Calculated properties

Within DFT-r2SCAN, ordered AuIn0.5Al0.5 (R-3m) is found to have a quadrupole coupling size (Al) of 6.42 MHz and a highest NQR line (Al) of 1.93 MHz.
Ba3La3YSe8 (R-3m) was studied in r2SCAN+rVV10, where its quadrupole coupling size (La) equals 14.0 MHz, its highest NQR line (La) equals 2.78 MHz, its field gradient Vzz (Y) equals 0.52 ×10²¹ V/m² and its field gradient's asymmetry (Y) equals 0.00.
TaV2P (Cmcm) was studied in DFT-r2SCAN, where its quadrupole coupling size (V) equals 3.17 MHz, its highest NQR line (V) equals 0.667 MHz, its field gradient Vzz (P) equals 1.68 ×10²¹ V/m² and its field gradient's asymmetry (P) equals 0.27.
Sr2LaMn2O7 (I4/mmm) was studied in r2SCAN+U, where its quadrupole coupling size (La) equals 0.329 MHz, its highest NQR line (La) equals 0.071 MHz, its field gradient Vzz (Mn) equals 1.91 ×10²¹ V/m², its field gradient's asymmetry (Mn) equals 0.00, its quadrupole coupling size (Mn) equals 15.2 MHz and its highest NQR line (Mn) equals 4.57 MHz.
ordered Sr0.5Ca0.5Ni (Amm2) was studied in DFT-r2SCAN, where its quadrupole coupling size (Ca) equals 2.22 MHz and its highest NQR line (Ca) equals 0.476 MHz.
Within DFT-r2SCAN, La2Pt4CuSn3 (P-4m2) is found to have a quadrupole coupling size (Cu) of 14.0 MHz and a highest NQR line (Cu) of 6.99 MHz.
Within r2SCAN+rVV10, Ra2OBrF (P3m1) is found to have a quadrupole coupling size (Br) of 22.8 MHz, a highest NQR line (Br) of 11.4 MHz, a field gradient Vzz (F) of -0.48 ×10²¹ V/m² and a field gradient's asymmetry (F) of 0.00.
TlAcGeS4 (P21/m) was studied in r2SCAN+rVV10, where its quadrupole coupling size (Ge) equals 15.9 MHz and its highest NQR line (Ge) equals 2.51 MHz.
Within r2SCAN+U, Cu2CrF6 (Pnnm) is found to have a quadrupole coupling size (Cr) of 5.81 MHz and a highest NQR line (Cr) of 2.93 MHz.
La2Pt3ZnGe4 (P-4m2) was studied in DFT-r2SCAN, where its quadrupole coupling size (Zn) equals 9.65 MHz and its highest NQR line (Zn) equals 2.89 MHz.
BaMgZn4Al2 (R-3m) was studied in DFT-r2SCAN, where its quadrupole coupling size (Mg) equals 3.23 MHz, its highest NQR line (Mg) equals 0.968 MHz, its field gradient Vzz (Al) equals 1.81 ×10²¹ V/m², its field gradient's asymmetry (Al) equals 0.00, its quadrupole coupling size (Al) equals 6.40 MHz and its highest NQR line (Al) equals 1.92 MHz.
Within DFT-r2SCAN, Y4ZnBi (F-43m) is found to have a quadrupole coupling size (Bi) of 278 MHz and a highest NQR line (Bi) of 46.3 MHz.